Crystal & Space group & System & Functional & Remark & Result \\
\hline
alpha-quartz SiO$_2$ & - & silicon vacancy complexed with a fluorine dopant on an oxygen site, charge -2, spin 1/2, about C1 symmetry, nucleus: O with 1 Si at 1.60 Å, with the most spin & DD-PBE0 on HSE06 geometries & HSE06, which gave the structure, may spread the hole too far & a$_{iso}$(¹⁷O) -87.4 MHz; oxygen-17 anisotropic hyperfine constant b, defined by A∥ = a + 2b -112 MHz; ¹⁷O nuclear quadrupole coupling e²Qq/h -11.8 MHz; Voronoi spin population of the atom 0.726 electrons \\
monoclinic HfO2 & P21/c & Ti on Hf's site next to a vacancy of O, charge 0, spin 1, on the O site with 3 Hf at a mean 2.08 Å, about C1 symmetry, nucleus: O with 4 Hf at 2.10 to 2.30 Å, 6.01 Å from the atom with the most spin & hybrid DFT (HSE06) & - & a$_{iso}$(¹⁷O) -5.62 MHz; oxygen-17 anisotropic hyperfine constant b, defined by A∥ = a + 2b -0.59 MHz; ¹⁷O nuclear quadrupole coupling e²Qq/h -1.03 MHz; electric field gradient asymmetry parameter 0.54; Voronoi spin population of the atom 0.008 electrons; atomic s spin population ρ$_s$ (PAW sphere) 0.001 electrons \\